Calculated properties

Compound  System  Theory  Remark  Result
Si-O bond breaking by OH⁻(aq) in SiO$_{2}$ modeled as a Si(OH)$_{3}$-OSi(OH)$_{3}$ cluster  2 further explicit waters, etchant at 1 mol/L, associative path  PBE0-D3(BJ)/SMD//B3LYP-D4  this method missed its lab check  Gibbs free energy barrier at 25 °C (largest rise from the reactants or any preceding minimum) 48.2 kJ/mol; decadic logarithm of the Eyring–Polanyi rate per bond in s⁻¹ at 25 °C with etchant at 1 mol dm⁻³ 4.4
Ta_5 on hydroxylated α-Al$_{2}$O$_{3}$(0001) (15.3 bridging OH nm⁻²)  lowest flat-lying form  r2SCAN+rVV10  the flat form isn't level  shortest intracluster Ta–Ta distance 2.37 Å; shortest distance to a surface O atom 2.21 Å; total Bader charge of the cluster 0.33 e; μ$_{spin}$(cluster), Hirshfeld 0.9 μB; adhesion energy relative to the free cluster frozen in its supported geometry (positive = bound) 3.33 eV